Simulation summary

copper osmium oxide (CuOsO4) (space group No. 13) was studied in DFT-r2SCAN, where its net spin moment equals 0.16 μB per atom. Ni2VO4F (space group No. 141) was studied in r2SCAN+U, where its maximum local moment m_max equals 1.69 μB, its saturation magnetization equals 0.00 T and its ferromagnetic stabilization energy relative to the lowest competing magnetic order equals -16.1 meV per magnetic atom.